Formula & Symmetry & System & Method & Remark & Electron band mass [mₑ] \\
\hline
langasite-type Ga5La3O14Sn & - & -3% biaxial (0001) strain at constant perpendicular cell length & DFT-PBEsol & - & 0.41 \\
C8H8Br4 & P21/c & at 1 GPa & r²SCAN+SOC & doubtful & 2.23 \\
Bi2YS4I & C2/m & - & DFT-PBEsol & - & 0.18 \\
trigonal Ga2In4SSe5 & P3m1 & under 6 GPa pressure & MS-B86bl & - & 0.12 \\
trigonal Ge6SSe4Te & P3m1 & - & DFT (LDA) & doubtful: the gap is so narrow that the bands may be inverted & 0.29 \\
tetragonal BeGe2MgP4 & I-4 & - & DFT-PBEsol & doubtful & 0.40 \\
triclinic Br4C4S3 & P-1 & (010) in-plane biaxial strain of -0.75% & r²SCAN+D3(BJ) & - & 1.43 \\
rhombohedral COSe & R3m & +4.5% biaxial (10-10) strain at constant perpendicular cell length & HSE06+D3 & - & 1.48 \\
monoclinic Br3Cd & C2 & - & DFT (r2SCAN) & doubtful: it relaxed to a cell whose proportions differ from the given one's by over 8% & 1.23 \\
rhombohedral AlB5N4P2 & R3 & +1% biaxial (0001) strain at constant perpendicular cell length & GFN1-xTB (tight binding) & - & 0.58 \\
trigonal La3Lu2O9Y & P3m1 & - & MS-PBEl & - & 2.06 \\
In6MoO12 & R-3 & - & DFT-PBEsol & - & 0.27 \\
rhombohedral AlBGa3N5 & R3m & - & hybrid DFT (HSE06) & - & 0.28 \\
Ba3GeS4 & P4/mmm & on the lattice of Ba3SnS4 & BEEF-vdW & - & 0.30 \\
monoclinic Ba2O6PbW & C2/m & - & WC & doubtful & 0.54 \\
rhombohedral Al3As7Ga4 & R3 & - & DFT-PBEsol & - & 0.06 \\
orthorhombic BrI2PbTl & Pmmm & under 2 GPa pressure & DFT (LDA) & - & 0.51 \\
As3N5 & C2/c & - & hybrid DFT (HSE06) & - & 0.35 \\
C7H4BrNS & P21 & - & r²SCAN+D3(BJ)-ATM & - & 2.44 \\
zinc-blende BeSe & F-43m & (111) in-plane biaxial strain of -1% & hybrid DFT (HSE06) & - & 0.33 \\
tetragonal N2NiOSr3 & P4/mmm & (001) in-plane biaxial strain of -0.75% & DFT (r2SCAN) & doubtful & 2.93 \\
Na2SiMoN4 & I-4 & +4.5% biaxial strain in the (001) plane, other dimensions held & DFT-PBEsol & - & 1.17 \\
triclinic C22H10Cl4N2 & P-1 & under 2 GPa pressure & r²SCAN+D3(BJ) & - & 1.50 \\
orthorhombic BeGeP4SnZn & Aem2 & - & DFT-PBEsol & doubtful: it relaxed to a cell whose proportions differ from the given one's by over 8% & 0.24 \\
InB3N4 & Cm & - & SOGGA & - & 0.34 \\
triclinic H7N3O2Sn2 & P-1 & - & TASK & - & 1.51 \\
orthorhombic Cd3MgSeTe3 & Amm2 & - & DFT (r2SCAN) & - & 0.12 \\
Al3In2N5 & Immm & on the lattice of Sc3In2N5 & DFT (r2SCAN) & - & 0.14 \\
rhombohedral Pb2STe & R3m & +1% biaxial (0001) strain at constant perpendicular cell length & DFT (r2SCAN) & doubtful & 0.19 \\
vacancy-ordered double perovskite Br6Cs2Te & - & - & DFT-PBEsol & - & 0.39 \\
tetragonal GeS2 & I-42d & (100) in-plane biaxial strain of -1% & DFT-PBEsol & - & 0.78 \\
monoclinic AuKPRb & P2_1/m & - & DFT-PBEsol & - & 0.29 \\